DFT results

| compound | space group | system | functional | remark | formation energy [eV per atom] |
|---|---|---|---|---|---|
| LaYInGa | F-43m | - | HSE06 | doubtful: it includes the strain energy of another functional's geometry | -0.61 |
| Sn2FeZr6 | P-62m | - | r²SCAN+rVV10 | - | -0.40 |
| BiCa4Te2Br | I4/mmm | - | r2SCAN | - | -1.75 |
| In3Co3Ni4 | P2/m | - | r2SCAN | - | 0.15 |
| Bi4InTe7 | P-3m1 | - | rev-vdW-DF2 | doubtful: it includes the strain energy of another functional's geometry | -0.23 |
| ordered WSe1.5Te0.5 | Pm | two-dimensional crystal, 1 ML | rev-vdW-DF2 | - | -0.30 |
| Ni11CoFe4 | P4/mmm | - | HSE06 | doubtful: it includes the strain energy of another functional's geometry | -0.22 |
| Hg3CdSn4Se8 | R3m | - | rev-vdW-DF2 | - | -0.20 |
| Al2InAs3 | Cc | - | AM05 | doubtful: it includes the strain energy of another functional's geometry | -0.36 |
| CdBeSe2 | I-42d | - | vdW-DF-cx | doubtful: it includes the strain energy of another functional's geometry | -0.66 |
| Sn4Au5Cu | I4 | - | r2SCAN | - | -0.06 |
| GaZr3Hf3Sb2 | P-62m | - | HSE06 | - | -0.73 |
| InGaS2 | Cm | sheet, 1 layer | r²SCAN+D3(BJ) | - | -0.62 |
| Al4CuAg2 | Imm2 | - | HSE06 | doubtful: it includes the strain energy of another functional's geometry | -0.01 |
| Hg2MgTe3 | Imm2 | - | LDA | doubtful: it includes the strain energy of another functional's geometry | -0.36 |
| NiRu2 | Cmcm | - | rVV10 | doubtful: it includes the strain energy of another functional's geometry | 0.07 |
| Mg2Zn2S3Se | Amm2 | - | rSCAN | - | -1.26 |
| AgCaGe2 | Pnma | - | r2SCAN | - | -0.39 |
| chalcopyrite MgSiAs2 | I-42d | - | r2SCAN | - | -0.42 |
| GaAl3As3Bi | R3m | - | PBEsol | - | -0.23 |
| IrCo3Sb4P4 | P1 | - | PBEsol | - | -0.48 |
| Mg6RhAg | I4/mmm | - | PBEsol | - | -0.19 |
| VMoC2 | P-3m1 | - | r²SCAN-L | doubtful: it includes the strain energy of another functional's geometry | -0.15 |
| VNbO4 | Pmc2_1 | - | PBEsol | - | -2.47 |
| Al2BP2As | I-4m2 | - | LDA | doubtful: it includes the strain energy of another functional's geometry | -0.24 |
| Ga2Pt2Ca | I4/mmm | - | r²SCAN+rVV10 | - | -0.88 |
| BiLuO4 | P2/c | - | PBEsol | - | -2.06 |
| Hg4Mg2S2TeSe3 | P1 | - | optPBE-vdW | doubtful: it includes the strain energy of another functional's geometry | -0.50 |
| WTaGe | P-62m | - | PBEsol | - | -0.19 |
| Al8Zr3Y | P3m1 | - | MACE-MPA-0 (machine-learned potential) | - | -0.52 |
| Ag10CuAu3 | Pm | - | PET-OMat-S (machine-learned potential) | - | -0.01 |
| TiPtO4 | I41md | - | r2SCAN | - | -1.96 |